With r2SCAN, we obtain for PdAgZn4 in Cmmm a Re(ε) at 633 nm of -16 and an imaginary part of the dielectric constant at a wavelength of 633 nm of 12.
Calculations on GdCo4B in P6/mmm with r2SCAN yield a Re(ε) at 633 nm of -2.4 and an imaginary part of the dielectric constant at a wavelength of 633 nm of 24.
Calculations on Ti5Zn2Ga in I4/mmm with r2SCAN yield a Re(ε) at 633 nm of -1.4 and an imaginary part of the dielectric constant at a wavelength of 633 nm of 22.
With r2SCAN, we obtain for Hf3Cu in P4/mmm a Re(ε) at 633 nm of -4.1 and an imaginary part of the dielectric constant at a wavelength of 633 nm of 23.
Calculations on Ta3W2 in I4/mmm with r2SCAN yield a Re(ε) at 633 nm of 1.5 and an imaginary part of the dielectric constant at a wavelength of 633 nm of 21.
With r2SCAN, we obtain for CaPd2Sn2 in C2/m a Re(ε) at 633 nm of -5.6 and an imaginary part of the dielectric constant at a wavelength of 633 nm of 15.
With r2SCAN, we obtain for Hf4SiC2S in P-6m2 a Re(ε) at 633 nm of -2.9 and an imaginary part of the dielectric constant at a wavelength of 633 nm of 20.
Calculations on Ga2Al2Sn in I4/mmm with r2SCAN yield a Re(ε) at 633 nm of -35 and an imaginary part of the dielectric constant at a wavelength of 633 nm of 50.
With r2SCAN, we obtain for Zr3Ti2Sn3 in P6_3/mcm a Re(ε) at 633 nm of 1.1 and an imaginary part of the dielectric constant at a wavelength of 633 nm of 25.
With r2SCAN, we obtain for Sc3AuC in Pm-3m a Re(ε) at 633 nm of 6.3 and an imaginary part of the dielectric constant at a wavelength of 633 nm of 12.
With r2SCAN, we obtain for Nb5Ge3 in P63/mcm a Re(ε) at 633 nm of 1.5 and an imaginary part of the dielectric constant at a wavelength of 633 nm of 27.
Calculations on Hf4PdZn3 in P4/mmm with r2SCAN yield a Re(ε) at 633 nm of -2.0 and an imaginary part of the dielectric constant at a wavelength of 633 nm of 24.
With r2SCAN, we obtain for HfTiCu4Al2 in P4/mmm a Re(ε) at 633 nm of -0.87 and an imaginary part of the dielectric constant at a wavelength of 633 nm of 14.
With r2SCAN, we obtain for Pd2AuO4 in I4_1/a a Re(ε) at 633 nm of 8.5 and an imaginary part of the dielectric constant at a wavelength of 633 nm of 9.1.
With r2SCAN, we obtain for La2Ag2Zn3 in C2/m a Re(ε) at 633 nm of -10 and an imaginary part of the dielectric constant at a wavelength of 633 nm of 15.
Calculations on CaRuGa4 in Pmma with r2SCAN yield a Re(ε) at 633 nm of 5.9 and an imaginary part of the dielectric constant at a wavelength of 633 nm of 20.
Calculations on CdPd3O4 in Pm-3n with r2SCAN yield a Re(ε) at 633 nm of 2.5 and an imaginary part of the dielectric constant at a wavelength of 633 nm of 13.
With r2SCAN, we obtain for NiAlON in P4/nmm a Re(ε) at 633 nm of 8.2 and an imaginary part of the dielectric constant at a wavelength of 633 nm of 7.7.
With r2SCAN, we obtain for CaMgIn3 in I-4m2 a Re(ε) at 633 nm of 0.33 and an imaginary part of the dielectric constant at a wavelength of 633 nm of 31.
With r2SCAN, we obtain for La2Pd4InSi3 in P-4m2 a Re(ε) at 633 nm of -2.7 and an imaginary part of the dielectric constant at a wavelength of 633 nm of 13.
With r2SCAN, we obtain for Mg8Pt2In in C2/m a Re(ε) at 633 nm of -20 and an imaginary part of the dielectric constant at a wavelength of 633 nm of 20.
With r2SCAN, we obtain for TaNi2P in Pnma a Re(ε) at 633 nm of 8.0 and an imaginary part of the dielectric constant at a wavelength of 633 nm of 25.
With r2SCAN, we obtain for ScMo3B4 in Amm2 a Re(ε) at 633 nm of -0.87 and an imaginary part of the dielectric constant at a wavelength of 633 nm of 26.
Calculations on Sr2MgZn2 in C2/c with r2SCAN yield a Re(ε) at 633 nm of -14 and an imaginary part of the dielectric constant at a wavelength of 633 nm of 8.4.